Computed values

HSE06 ΔSCF on r2SCAN geometries run on amorphous-phase InGaZnO4, In atom (with a share of the trapped electrons; neighbours O at 2.17, 2.18, 2.22 and 2.25 Å; nearest metal In at 2.94 Å; 3.19 Å from the defect) at interstitial H (charge -1; as a hydroxyl; nearest metals Zn at 2.2 Å, Ga at 2.2 Å, Ga at 2.6 Å, Zn at 2.8 Å and In at 3.1 Å) (remark: not checked against measurements; a learned potential made the glass; metals trap two of the electrons, and in HSE06 such forms are almost never as stable as charge +1; includes a lasting rearrangement of the glass; without the cell's charged background, about 0.2 eV higher per unit of positive charge) finished: In 3d core-level binding energy shift relative to the In average in the defect-free film = -0.10 eV
r2SCAN+rVV10//rev-vdW-DF2 run on adlayer of IrCp on Ir(111), 1.61 nm² cell (remark: not checked against measurements) finished: E_f per adsorbate at 4.3 nm⁻² (average, referenced to Ir(s), CH4(g) and H2(g)) = 5.83 eV
scalar-relativistic LDA run on H + Zr system (two neutral atoms in free space), lowest electronic state found, relative to the separate atoms (remark: not checked against measurements) finished: interatomic potential energy U(r) at r = 0.6 Å = 63.91 eV, interatomic potential energy U(r) at r = 0.7 Å = 37.94 eV, interatomic potential energy U(r) at r = 0.8 Å = 22.71 eV, interatomic potential energy U(r) at r = 0.9 Å = 13.48 eV, interatomic potential energy U(r) at r = 1 Å = 7.626 eV, interatomic potential energy U(r) at r = 1.1 Å = 3.789 eV
a mean-field microkinetic model on r2SCAN+rVV10//rev-vdW-DF2 (worse than guessing on published processes) run on thermal ALD growth of Rh on the (111) facet of rhodium by successive exposures to (cycloocta-1,5-diene)(ethylcyclopentadienyl)rhodium, O2 and NH3, doses: 10 Pa for 2 s then 100 Pa for 10 s then 100 Pa for 10 s, with 5 s purges, cod: 1,5-cyclooctadiene (remark: this model missed its lab check; depends on steps whose barriers are unknown; the model has no sink for the precursor's carbon, so any that stays limits growth; the slab's lower magnetic state isn't used; self-limited growth, with solid C favoured) finished: net Rh loading per cycle at T = 200 °C = 0.61 atoms/nm²
r²SCAN run on a-InZnO (In:Zn = 1:2), O atom (bonded to 3 In and 2 Zn; to 2 In and 2 Zn without the defect; 3.06 Å from the defect) at an O vacancy (charge 0; the missing O was bonded to 2 In and 3 Zn; nearest metals Zn at 2.0 Å, In at 2.0 Å, Zn at 2.1 Å, In at 2.2 Å and Zn at 2.5 Å) (remark: such values missed their lab check; a learned potential made the glass; it may ionize in a larger cell) finished: ¹⁷O C_Q = 2.25 MHz, ηQ = 0.35
r2SCAN+rVV10 run on Zn adatom on free-standing single-layer hexagonal BN with a four-atom vacancy (one N plus its three nearest neighbours) and 6 O-substituted rim atoms (remark: this method missed its lab check) finished: binding energy at the global-minimum site with respect to the free atom, positive if bound = 0.20 eV, energy of the transition state for crossing the sheet, with the free atom as zero = 1.09 eV, formation energy at the most stable site, referenced to bulk Zn = 1.49 eV, formation energy of the pass-through transition state, referenced to bulk Zn = 2.78 eV, energy at the most stable site relative to an adatom on the pristine sheet = -0.06 eV, energy at the top of the pass-through path measured from the adatom state on the pristine monolayer = 1.23 eV
ωB97M-V//ωB97X-D3(BJ) run on dissociative (e,2e) reaction of gas-phase BiCl yielding Bi⁺ and atomic Cl (remark: not checked against measurements; an atom's spin-orbit lowering may be too small) finished: thermochemical onset at 0 K = 10.34 eV
RPBE//r2SCAN+rVV10 run on OH-terminated SiO2(101) (α-cristobalite, single silanols, 4.9 OH nm⁻²), etch step (*O)2ZrF2 + HF(g) + H2O(g) → (*O)ZrF3···*OH + H2O(g) (HF adding across the Zr-O back bond, with H2O as the proton's relay; once the site has reacted with 1 HF; Zr in place of the reacting Si atom; the site also has a dative bond to *OH), 1.63 nm² cell (remark: r2SCAN+rVV10 missed its lab check on barriers; the product is barely a minimum) finished: reverse barrier height measured from the adsorbed product state = 0.07 eV
transition-state theory on r2SCAN+rVV10 run on a-Al2O3 slab with 7.2 surface OH per nm², reaction [C2H3O2]* + MoO2Br2 → Br* + [C2H3O2]MoO2Br* at a full inhibitor layer of acetic acid (bound by AcOH + OH* → C2H3O2* + H2O; 5.4 per nm²), less one molecule per cell,, 1.11 nm² cell, gas at 10 Pa (remark: not checked against measurements; from a constrained structure, not a true saddle; one patch of a glass that a learned potential made; the constraint may raise the top; the reference layer relaxed to a lower form; the slab has a lower form; the top lies beyond the product, and no barrier on the way was located; with estimated vibrations) finished: log10 of the pre-exponential factor for the reaction from the adsorbed state in s⁻¹ at 400 °C = 13.2
PBEsol on r2SCAN+rVV10 geometries run on free-standing (-111) slab of monoclinic (P21/c) HfO2 with 6 cation layers, bare, doped with 2 N for O and 1 O vacancy per 44 Å² cell, dopants in the second cation layer (remark: the same calculation in r2SCAN+rVV10 missed its lab check) finished: dopant segregation energy ΔE_seg from the middle of the film (negative when favoured) = -0.147 eV per N
r2SCAN+rVV10 run on initially bare Ru(10-10), after adsorbing 1.1 O per nm², 0.92 nm² cell (remark: its electronic state is in doubt; r2SCAN+rVV10's magnetism here may be an artefact) finished: N_broken (back bonds, per cell) = 0.0
r²SCAN run on amorphous mixed oxide of indium, gallium and zinc in the atomic proportions 1:1:2, In atom (bonded to 5 O and 1 H; to 5 O without the defect; 1.87 Å from the defect) at interstitial H (charge -1; as H on metal; nearest metals In at 1.8 Å, In at 1.9 Å, Zn at 2.2 Å, Zn at 2.9 Å and Zn at 3.2 Å) (remark: such values missed their lab check, which had only other elements; a learned potential made the glass; usually not the lowest form at this charge; includes a lasting rearrangement of the glass) finished: ¹¹⁵In quadrupole coupling C_Q (eQV_zz/h) = -123 MHz, ηQ = 0.86
HSE06-D3(BJ)//r2SCAN+rVV10 run on mono-H-terminated Si(111), one H per top-layer Si, etch step Br2(g) → Br (on a further H) + Br (on a further Si), with the surface's Si-Si and Si-H parted, which frees HBr (the first reaction of Br2 near the Si-Si back bond of (*Si)2SiBr2; once the site has reacted with 1 HBr), 1.15 nm² cell (remark: r2SCAN+rVV10 missed its lab check on barriers; another bond may react more easily) finished: activation barrier relative to the adsorbed state = 0.95 eV, energy of the TS referenced to the separated reactants = 0.49 eV, reverse barrier = 0.67 eV, maximum energy climb along the reaction path, from any state to a later one = 0.95 eV
r2SCAN+rVV10 run on MoCl5 on clean RuAl(110), coverage 1.00 per nm², reacted: split into MoCl4 (on Al and Ru) and Cl (on Al and Ru), 1 Mo-Cl bond opened (remark: this method missed its lab check; other products may be lower) finished: reactive adsorption energy from the gas (negative if exothermic) = -5.88 eV
r2SCAN on r2SCAN+rVV10 geometries run on bare C54-phase TiSi2(001), C atom (bonded to H and 3 F) of intact adsorbed CHF3, coverage 0.64 per nm² (remark: the thin slab distorts; the surface is metastable, as it has a lower form) finished: Bader charge on C in the ground state = 1.79 e, Bader atomic charge q(C) in the core-hole final state, hole charge counted = 0.76 e, increase in the adsorbate's Bader electron population with the core hole (an overestimate of the charge transfer) = 0.65
r²SCAN run on antipolar orthorhombic (Pbca) Hf0.5Zr0.5O2 with Be on 6.25% of the cation sites and compensating vacancies on 3.12% of the O sites, stress-free, one quasi-random Hf15Zr15Be2O62 cell (remark: not checked against measurements) finished: ΔE relative to the polar Pca2_1 phase = 6.4 meV per formula unit
r²SCAN run on amorphous mixed oxide of indium, gallium and zinc in the atomic proportions 10:1:1, Ga atom (bonded to 4 O; 2.39 Å from the defect) at interstitial H (charge -1; as a hydroxyl; nearest metals Ga at 2.4 Å, In at 2.8 Å, In at 3.0 Å, In at 3.1 Å and In at 3.1 Å) (remark: such values missed their lab check; a learned potential made the glass; metals trap two of the electrons, and in HSE06 such forms are almost never as stable as charge +1; includes a lasting rearrangement of the glass) finished: ⁷¹Ga quadrupolar coupling constant C_Q = 12.1 MHz, ηQ = 0.78
r2SCAN ΔSCF on r2SCAN+rVV10 geometries run on NH2/NH-terminated β-Si3N4(0001) with 6.0 NH2 nm⁻² and 6.0 NH nm⁻², N atom (in C10H24MoN3; bonded to 2 C and Mo) of the adsorbed product of the step N-H* + Mo(NtBu)2(NMe2)2 → N-Mo(NtBu)2(NMe2)* + HNMe2, coverage 0.67 per nm² (remark: not checked against measurements; the product may have lower forms) finished: core-level N 1s binding-energy shift (relative to N bonded to 2 C and Mo in gaseous Mo(NtBu)2(NMe2)2) = -0.75 eV, initial-state part of the N 1s shift (relative to N bonded to 2 C and Mo in gaseous Mo(NtBu)2(NMe2)2) = 0.06 eV, final-state (screening) part of the N 1s shift (relative to N bonded to 2 C and Mo in gaseous Mo(NtBu)2(NMe2)2) = -0.81 eV
optB88-vdW//rev-vdW-DF2 run on reaction Co(cyclo[CCHCHCHCH])(Cp)* → Co(Cp)* + cyclo[CCHCHCHCH]* on Al/Co-terminated CoAl(110) (remark: the same calculation in rev-vdW-DF2 missed its lab check; the program warned about an electronic state) finished: Ea from the adsorbed reactant = 0.83 eV
r²SCAN run on Ge-doped β-Ga2O3 (C2/m, 8.33% of Ga sites substituted, 3.2×10²¹ cm⁻³), periodic array of neutral dopants, site beside 4 O, at the undoped r2SCAN lattice, site symmetry m, no spin-orbit coupling (remark: the same calculation in HSE06 missed its lab check; another form is close in energy, and other methods may prefer it) finished: electron Drude effective mass = 0.571 mₑ, unscreened free-carrier plasma energy = 2.77 eV
LAK on r2SCAN geometries run on amorphous mixed oxide of indium, gallium and zinc in the atomic proportions 1:1:4, In atom (neighbours O at 2.08, 2.13, 2.15, 2.17 and 2.32 Å; nearest metal Ga at 3.02 Å; 3.09 Å from the defect) at an O vacancy (charge +1; the missing O was bonded to 2 In and 2 Zn; nearest metals In at 1.7 Å, Zn at 2.0 Å, Zn at 2.3 Å, Ga at 3.0 Å and In at 3.1 Å) (remark: not checked against measurements; a learned potential made the glass; the isotropic part lacks core polarization; this form is never the stable one in HSE06) finished: Fermi contact term for ¹¹⁵In = 34.6 MHz, smallest-magnitude principal value of the ¹¹⁵In hyperfine tensor = 33.3 MHz, intermediate-magnitude principal value of the ¹¹⁵In hyperfine tensor = 35.2 MHz, principal ¹¹⁵In hyperfine coupling constant of greatest magnitude = 35.2 MHz
ωB97M-V//r2SCAN+rVV10 run on Si(001)-(2×1)-Cl surface, reaction Si2H6(g) + Cl* → SiH3* + SiH3Cl(g) (exchange with a surface group; the two bonds swap partners) at a surface Ge atom next to Ge, 2.36 nm² cell (remark: not checked against measurements; includes a rearrangement after desorption) finished: product desorption energy = 0.03 eV
r2SCAN+rVV10 run on hydrogenated amorphous silicon carbonitride (SiCN:H) with 39% H (modelled as Si36N22C28H54), reaction Si-H + HCl → Si-Cl + H2 of one molecule with one Si-H bond, at one 1.49 Å bond picked as typical, with the attacked Si bonded to 1 H, 2 N and 1 C, and the leaving H to 1 Si, before the molecule comes (remark: the glass is a bond-switching model) finished: Bader charge on the attacked Si atom = 2.90 e, partial charge (Bader) on the leaving H = -0.68 e
ωB97X-D3(BJ) run on gaseous AlCl(OSiMe3)⁻, singlet, anion of: chloro(trimethylsiloxo)aluminium finished: ZPVE = 3.174 eV
r2SCAN-D4/SMD//B3LYP-D4 run on wet-etch step in which aqueous F⁻ breaks the In-O bond of the In2O3 cluster model In(OH)F(H2O)-OIn(OH)2(H2O), 3 further explicit waters, etchant at 1 mol/L, a path on which the metal first binds the new group (remark: this method missed its lab check; the change with temperature is unreliable; rough, as its top isn't a saddle; the metal has fewer neighbors than in many solids, so may react far more easily than its film; the metal may hold too few waters; ωB97M-V's barriers on metals are below measured ones; forms with a further bridge, which can be much lower, were left out) finished: log10 of the Eyring rate constant per bond (s⁻¹) at 80 °C and 1 M etchant = 7.6
HSE06 on r2SCAN geometries run on a-InGaO (In:Ga = 1:1), O atom (bonded to 2 In and 2 Ga at 1.91 to 2.29 Å), defect-free, quenched sample 1 (remark: such values missed their lab check; a learned potential made the glass) finished: ¹⁷O C_Q = -2.74 MHz
r2SCAN+rVV10 run on SiMe3(NMe2) adsorbed on Co(0001), with a full layer of H in fcc hollows, coverage 1.19 per nm², intact finished: substrate deformation energy E_def,sub = 0.00 eV, E(adsorbate in adsorbed geometry) − E(relaxed free adsorbate) = 0.01 eV, interaction energy of the deformed adsorbate and surface = -0.63 eV, non-local dispersion part of the adsorption energy = -0.49 eV
rev-vdW-DF2 run on Mo(cyclo[C(CHCH3)CHCHCHCH])(EtCp) adsorbed on Mo(110) finished: net charge of the adsorbed species by Bader analysis = -1.27 e, adsorbate-induced work function change, one adsorbate per 1.75 nm² = -1.04 eV, highest-frequency harmonic mode of the adsorbate = 3143 1/cm
rev-vdW-DF2//r2SCAN+rVV10 run on bare monoclinic WO3(001), reaction SiMe3(NMe2) → SiMe3* + NMe2* (dissociative adsorption), 1.08 nm² cell (remark: not checked against measurements) finished: binding energy before reaction (negative if bound) = -0.64 eV
scalar-relativistic r2SCAN run on Fe + Br system (two neutral atoms in free space), lowest electronic state found, spin-unrestricted finished: excess of α over β electrons at an interatomic distance of 0.25 Å = 1, excess of α over β electrons at an interatomic distance of 0.3 Å = 1, excess of α over β electrons at an interatomic distance of 0.35 Å = 3, excess of α over β electrons at an interatomic distance of 0.4 Å = 3, excess of α over β electrons at an interatomic distance of 0.45 Å = 3, excess of α over β electrons at an interatomic distance of 0.5 Å = 3
B2GP-PLYP-D3(BJ)//ωB97X-D3(BJ) run on gaseous SbCl2(SMe), name: dichloro(methanethiolato)antimony (remark: not checked against measurements) finished: IE_v = 9.42 eV, adiabatic IE = 8.96 eV, vertical electron affinity = 0.33 eV, EA (adiabatic) = 1.68 eV, negative-ion vertical detachment energy = 2.94 eV
r2SCAN+rVV10//rev-vdW-DF2 run on the reaction BO* → B* + O* on Si-terminated MnP-type RhSi(011) (axes b < a < c) (remark: not checked against measurements) finished: surface reaction energy ΔE, each adsorbate in its own cell = 2.38 eV